With r²SCAN+rVV10, we obtain for In2SbAs in I-42d a mean In on-site force constant of 119 N/m, a mean Sb on-site force constant of 136 N/m and a mean As on-site force constant of 144 N/m.